Calculated properties

In4PAs2Sb (I-4, No. 82), N substitutional on As (NAs) (site 2 of 2), 1 in 8
functional: DFT-r2SCAN
unit-cell edge length a: 6.112 Å
lattice parameter c: 12.13 Å
doped-site bond distance d_avg, averaged over the 4 nearest neighbours: 2.270 Å
relative change in volume per atom: -3.457 %